Relaxed structures from a DFT study of NH3 adsorbed on Al-terminated D023-ZrAl3(110)

They can include metastable forms and reference structures, such as a clean host or a free molecule. Learned potentials proposed many of the starting structures, and made any amorphous part.

A slab (Al66H3NZr18), relaxed in rev-vdW-DF2 with the first 48 atoms held:
88
Lattice="12.1265 0 0 -0.2084 12.1247 0 0 0 25" pbc="T T F"
Al 6.063 0 6
Al 0.993 1.01 6
Al 8.05 2.021 6
Al 2.979 3.031 6
Al 10.036 4.042 6
Al 4.966 5.052 6
Al -0.104 6.062 6
Al 6.952 7.073 6
Al 1.882 8.083 6
Al 8.938 9.094 6
Al 3.869 10.104 6
Al 10.925 11.114 6
Al 3.529 0.505 7.417
Zr 10.662 1.439 7.417
Zr 5.437 2.602 7.417
Al 0.444 3.537 7.417
Al 7.502 4.546 7.417
Zr 2.508 5.481 7.417
Zr 9.41 6.644 7.417
Al 4.416 7.579 7.417
Al 11.474 8.588 7.417
Zr 6.481 9.523 7.417
Zr 1.256 10.685 7.417
Al 8.389 11.62 7.417
Al 6.063 0 8.834
Al 0.993 1.01 8.834
Al 8.05 2.021 8.834
Al 2.979 3.031 8.834
Al 10.036 4.042 8.834
Al 4.966 5.052 8.834
Al -0.104 6.062 8.834
Al 6.952 7.073 8.834
Al 1.882 8.083 8.834
Al 8.938 9.094 8.834
Al 3.869 10.104 8.834
Al 10.925 11.114 8.834
Zr 3.451 0.581 10.25
Al 10.584 1.516 10.25
Al 5.515 2.525 10.25
Zr 0.522 3.46 10.25
Zr 7.423 4.623 10.25
Al 2.43 5.558 10.25
Al 9.488 6.567 10.25
Zr 4.495 7.502 10.25
Zr 11.396 8.665 10.25
Al 6.403 9.599 10.25
Al 1.334 10.608 10.25
Zr 8.467 11.543 10.25
Al 8.046 2.019 11.57
Al 10.036 4.042 11.613
Al -0.102 6.063 11.571
Al 1.884 8.085 11.583
Al 3.869 10.104 11.584
Al 5.853 12.122 11.583
Al 1.003 1.029 11.725
Al 2.966 3.018 11.722
Al 4.98 5.065 11.723
Al 6.942 7.054 11.725
Al 8.951 9.104 11.718
Al 10.912 11.104 11.718
Zr 10.645 1.447 13.049
Zr 5.44 2.593 13.048
Zr 2.506 5.49 13.047
Zr 9.427 6.638 13.05
Zr 6.473 9.525 13.048
Zr 1.264 10.683 13.047
Al 3.459 0.571 13.421
Al 0.479 3.494 13.415
Al 7.467 4.59 13.412
Al 4.487 7.512 13.421
Al 11.412 8.663 13.406
Al 8.452 11.545 13.405
Al 8.038 1.989 14.198
Al -0.091 6.094 14.199
Al 1.889 8.09 14.23
Al 3.869 10.104 14.233
Al 5.848 12.118 14.23
Al 10.038 4.047 14.367
Al 0.992 1.03 14.55
Al 2.96 3.026 14.546
Al 4.985 5.057 14.547
Al 6.954 7.052 14.549
Al 8.948 9.097 14.542
Al 10.917 11.112 14.543
N 10.03 3.988 16.454
H 10.47 3.117 16.775
H 9.068 4.005 16.812
H 10.534 4.78 16.871

A slab (Al66H3NZr18), relaxed in rev-vdW-DF2 with the first 48 atoms held:
88
Lattice="12.1265 0 0 -0.2084 12.1247 0 0 0 25" pbc="T T F"
Al 6.063 0 6
Al 0.993 1.01 6
Al 8.05 2.021 6
Al 2.979 3.031 6
Al 10.036 4.042 6
Al 4.966 5.052 6
Al -0.104 6.062 6
Al 6.952 7.073 6
Al 1.882 8.083 6
Al 8.938 9.094 6
Al 3.869 10.104 6
Al 10.925 11.114 6
Al 3.529 0.505 7.417
Zr 10.662 1.439 7.417
Zr 5.437 2.602 7.417
Al 0.444 3.537 7.417
Al 7.502 4.546 7.417
Zr 2.508 5.481 7.417
Zr 9.41 6.644 7.417
Al 4.416 7.579 7.417
Al 11.474 8.588 7.417
Zr 6.481 9.523 7.417
Zr 1.256 10.685 7.417
Al 8.389 11.62 7.417
Al 6.063 0 8.834
Al 0.993 1.01 8.834
Al 8.05 2.021 8.834
Al 2.979 3.031 8.834
Al 10.036 4.042 8.834
Al 4.966 5.052 8.834
Al -0.104 6.062 8.834
Al 6.952 7.073 8.834
Al 1.882 8.083 8.834
Al 8.938 9.094 8.834
Al 3.869 10.104 8.834
Al 10.925 11.114 8.834
Zr 3.451 0.581 10.25
Al 10.584 1.516 10.25
Al 5.515 2.525 10.25
Zr 0.522 3.46 10.25
Zr 7.423 4.623 10.25
Al 2.43 5.558 10.25
Al 9.488 6.567 10.25
Zr 4.495 7.502 10.25
Zr 11.396 8.665 10.25
Al 6.403 9.599 10.25
Al 1.334 10.608 10.25
Zr 8.467 11.543 10.25
Al 6.064 0.003 11.584
Al 8.048 2.022 11.588
Al 10.042 4.039 11.585
Al -0.101 6.064 11.584
Al 1.883 8.082 11.588
Al 3.866 10.11 11.585
Al 1.004 1.021 11.719
Al 2.965 3.017 11.719
Al 4.976 5.062 11.707
Al 6.95 7.07 11.705
Al 8.957 9.112 11.72
Al 10.911 11.1 11.723
Zr 10.65 1.445 13.046
Zr 9.43 6.635 13.043
Zr 6.472 9.543 13.043
Zr 1.262 10.673 13.046
Zr 5.439 2.601 13.056
Zr 2.507 5.483 13.056
Al 3.464 0.56 13.399
Al 0.5 3.473 13.399
Al 7.416 4.628 13.447
Al 4.5 7.494 13.446
Al 11.416 8.647 13.412
Al 8.45 11.563 13.412
Al 6.059 0.011 14.234
Al 8.047 2.029 14.235
Al 10.034 4.039 14.231
Al -0.093 6.058 14.235
Al 1.89 8.08 14.235
Al 3.866 10.102 14.231
Al 0.999 1.016 14.531
Al 2.951 3.002 14.515
Al 6.989 7.11 14.487
Al 8.957 9.112 14.54
Al 10.912 11.102 14.544
Al 4.952 5.037 14.624
N 5.007 5.11 16.705
H 4.726 6.037 17.046
H 4.37 4.415 17.114
H 5.953 4.921 17.058

A slab (Al66H3NZr18), relaxed in rev-vdW-DF2 with the first 48 atoms held:
88
Lattice="12.1265 0 0 -0.2084 12.1247 0 0 0 25" pbc="T T F"
Al 6.063 0 6
Al 0.993 1.01 6
Al 8.05 2.021 6
Al 2.979 3.031 6
Al 10.036 4.042 6
Al 4.966 5.052 6
Al -0.104 6.062 6
Al 6.952 7.073 6
Al 1.882 8.083 6
Al 8.938 9.094 6
Al 3.869 10.104 6
Al 10.925 11.114 6
Al 3.529 0.505 7.417
Zr 10.662 1.439 7.417
Zr 5.437 2.602 7.417
Al 0.444 3.537 7.417
Al 7.502 4.546 7.417
Zr 2.508 5.481 7.417
Zr 9.41 6.644 7.417
Al 4.416 7.579 7.417
Al 11.474 8.588 7.417
Zr 6.481 9.523 7.417
Zr 1.256 10.685 7.417
Al 8.389 11.62 7.417
Al 6.063 0 8.834
Al 0.993 1.01 8.834
Al 8.05 2.021 8.834
Al 2.979 3.031 8.834
Al 10.036 4.042 8.834
Al 4.966 5.052 8.834
Al -0.104 6.062 8.834
Al 6.952 7.073 8.834
Al 1.882 8.083 8.834
Al 8.938 9.094 8.834
Al 3.869 10.104 8.834
Al 10.925 11.114 8.834
Zr 3.451 0.581 10.25
Al 10.584 1.516 10.25
Al 5.515 2.525 10.25
Zr 0.522 3.46 10.25
Zr 7.423 4.623 10.25
Al 2.43 5.558 10.25
Al 9.488 6.567 10.25
Zr 4.495 7.502 10.25
Zr 11.396 8.665 10.25
Al 6.403 9.599 10.25
Al 1.334 10.608 10.25
Zr 8.467 11.543 10.25
Al 6.062 0.001 11.588
Al 8.046 2.02 11.584
Al 10.03 4.044 11.585
Al -0.103 6.061 11.588
Al 1.881 8.08 11.584
Al 3.871 10.098 11.585
Al 0.996 1.013 11.706
Al 2.969 3.021 11.707
Al 4.98 5.066 11.719
Al 6.941 7.062 11.719
Al 8.953 9.108 11.723
Al 10.907 11.096 11.72
Zr 10.641 1.448 13.042
Zr 9.422 6.638 13.047
Zr 6.475 9.535 13.046
Zr 1.265 10.665 13.043
Zr 5.438 2.6 13.056
Zr 2.507 5.482 13.056
Al 3.445 0.589 13.447
Al 0.53 3.455 13.447
Al 7.445 4.61 13.399
Al 4.481 7.523 13.399
Al 11.414 8.645 13.412
Al 8.448 11.561 13.412
Al 6.056 0.003 14.235
Al 8.039 2.025 14.234
Al 10.038 4.044 14.231
Al -0.101 6.055 14.235
Al 1.887 8.072 14.235
Al 3.871 10.106 14.231
Al 0.956 0.974 14.488
Al 4.994 5.082 14.515
Al 6.947 7.067 14.532
Al 8.951 9.106 14.544
Al 10.906 11.096 14.54
Al 2.995 3.045 14.625
N 2.935 2.984 16.706
H 3.031 2.024 17.056
H 2.044 3.356 17.056
H 3.692 3.549 17.11
